Pb2SiGe3 [Imm2] | HSE | E_f: 0.2 eV/atom
cubic calcium copper silicide Ca2CuSi [Fm-3m, No. 225] | r²SCAN | E_f: -0.2 eV/atom
cubic lutetium zirconium oxide Lu3ZrO [Pm-3m, No. 221] | rSCAN | E_f: -1.2 eV/atom
hexagonal titanium silver telluride Ti6AgTe2 [P-62m, No. 189] | r²SCAN | E_f: -0.3 eV/atom
orthorhombic CdPbGeO4 [Pmc21, No. 26] | r2SCAN+rVV10 | E_f: -1.1 eV/atom
trigonal BeZn2SeTe2 [P3m1, No. 156] | TM | E_f: -0.4 eV/atom
rhombohedral molybdenum vanadium sulfide MoV2S6 [R-3, No. 148] | r2SCAN+rVV10 | E_f: -1.0 eV/atom
monoclinic strontium chromium niobium oxide Sr2CrNbO6 [C2/m, No. 12] | HSE (remark: not the ground state) | E_f: -2.9 eV/atom
trigonal niobium tungsten vanadium carbide Nb2WVC4 [P3m1, No. 156] | HSE (remark: doubtful: it includes the strain energy of another functional's geometry) | E_f: -0.2 eV/atom
tetragonal Ni-In-Sn compound NiInSn [I4/mmm, No. 139] | GGA-PBEsol | E_f: -0.2 eV/atom
tetragonal gadolinium tin sulfide GdSnS [P4/nmm, No. 129] | HSE | E_f: -1.2 eV/atom
cubic Ta-W-Cr compound TaWCr2 [Fm-3m, No. 225] | r²SCAN | E_f: 0.1 eV/atom
rhombohedral yttrium palladium zinc oxide Y2PdZnO6 [R-3, No. 148] | GGA-PBEsol | E_f: -2.2 eV/atom
Zr5TaAl3C3 [Cm] | r²SCAN | E_f: -0.7 eV/atom
trigonal silver indium scandium oxide Ag2InScO4 [P-3m1, No. 164] | r²SCAN | E_f: -1.9 eV/atom
monoclinic titanium vanadium carbide TiVC [P21/m, No. 11] | PET-OMat-S (machine-learned potential) | E_f: -0.6 eV/atom